* ZnTaNO2 [I4/mcm]: r²SCAN mh* (harmonic average over directions) 0.401 m_0
* ordered RbSbS0.5Te1.5 [P1]: PBEsol mh* (harmonic average over directions) 1.596 m_0, G_Hill 5.37 GPa, polycrystalline Young's modulus (Hill) 14.05 GPa, highest Γ-point phonon frequency of the simulation cell 326.8 1/cm, ν (Hill average) 0.307, polycrystalline longitudinal elastic wave velocity vl 2.080 km s⁻¹
* ordered In0.2Ga0.4Al0.4As [I-4m2]: r²SCAN mh* (harmonic average over directions) 0.179 m_0
* CaPbCdO2Br2 [Cm]: r2SCAN+rVV10 (remark: doubtful) mh* (harmonic average over directions) 1.663 m_0
* GaAsS4 [I-4]: PBEsol (remark: doubtful) mh* (harmonic average over directions) 0.849 m_0
* ordered Mg0.2Cd0.8S [Imm2]: r²SCAN mh* (harmonic average over directions) 0.471 m_0, highest Γ-point phonon frequency of the simulation cell 346.7 1/cm
* CdMg2Se2Te [Cmc21]: PBEsol mh* (harmonic average over directions) 0.424 m_0, G_Hill 13.65 GPa, polycrystalline Young's modulus (Hill) 37.16 GPa, ν (Hill average) 0.361, polycrystalline longitudinal elastic wave velocity vl 3.828 km s⁻¹
* Lu2TaNbSe8 [P2]: PBEsol (remark: doubtful: the gap is so narrow that the bands may be inverted) mh* (harmonic average over directions) 0.230 m_0